Calculated properties

Compound, Space group, Case, Theory, Remark, Substitutional energy [eV]
Rh2TaMg, "P4/mmm, #123", "niobium substitutional on tantalum (Nb_Ta), 1 out of 8", AM05, doubtful: it includes the strain energy of another functional's geometry, 0.0
AgCr2S4, "I41/amd, #141", "mercury substitutional on silver (Hg_Ag), 1 out of 4", HSE06, doubtful: it includes the strain energy of another functional's geometry, -0.8
Pd4Cu3As, I4/mmm, "P substituting for As, 1 in 4", PET-OMat-S (machine-learned potential), -, -0.1
IrCuS2, "P21/m, #11", "platinum substitutional on iridium (Pt_Ir), 1 out of 8", PBEsol, -, 0.5
WAl5, P6322, "Fe substituting for Al (site 2 of 3), 1 in 40", HSE06, doubtful, 0.5
HfSnSe3, "P-1, #2", "bismuth substitutional on hafnium (Bi_Hf), 1 out of 6", HSE06, doubtful: it includes the strain energy of another functional's geometry, 3.2
In4MnMgS8, "R3m, #160", "chlorine substitutional on sulfur (Cl_S) (next to 3 In and 1 Mg), 1 out of 16", HSE06, not the ground state; doubtful: it includes the strain energy of another functional's geometry, 0.3
BiSn4La3, "I4/mcm, #140", "magnesium substitutional on tin (Mg_Sn), 1 out of 16", r2SCAN+SOC, doubtful: it includes the strain energy of another functional's geometry, 0.2
L12 FeNi3, "Pm-3m, #221", "calcium substitutional on iron (Ca_Fe), 1 out of 8", MACE-MPA-0 (machine-learned potential), -, 1.6
BiCa2O4, "I41/amd, #141", "antimony substitutional on bismuth (Sb_Bi), 1 out of 4", HSE06, -, -2.7
VSiC2, "P3m1, #156", "gallium substitutional on silicon (Ga_Si) (site 2 of 3), 1 out of 12", HSE06, doubtful: it includes the strain energy of another functional's geometry, 1.3
AlTiN2, "I-42d, #122", "gallium substitutional on aluminum (Ga_Al), 1 out of 8", optB88-vdW, doubtful: it includes the strain energy of another functional's geometry, 2.3
Pd6ZrSi4, "P-6m2, #187", "platinum substitutional on palladium (Pt_Pd) (11-fold site), 1 out of 36", r2SCAN, -, -0.2
C11b PdTi2, -, "tungsten substitutional on titanium (W_Ti), 1 out of 18", r2SCAN+SOC, doubtful, 1.3
brownmillerite barium indate, -, "lead substitutional on indium (Pb_In) (6-fold site), 1 out of 8", PET-OMat-S (machine-learned potential), -, 1.7
InTi4GeN2, "P-6m2, #187", "oxygen substitutional on nitrogen (O_N), 1 out of 8", r2SCAN, -, -0.9